{"compound": "HfMn3Pt12", "space_group": "P4/mmm", "system": "neutral Pt vacancy (site 4 of 5), 32-atom cell", "method": "DFT (r2SCAN)", "mean outward shift of the defect site's first shell of neighbours [Å]": -0.032, "largest shift of a host atom [Å]": 0.071}
{"compound": "cadmium mercury zinc sulfide CdHg3ZnS5", "space_group": "Cm", "system": "V_S⁰ (site 2 of 5), periodic cell with 30 atoms", "method": "DFT (r2SCAN)", "mean outward shift of the defect site's first shell of neighbours [Å]": -0.323, "largest shift of a host atom [Å]": 0.807}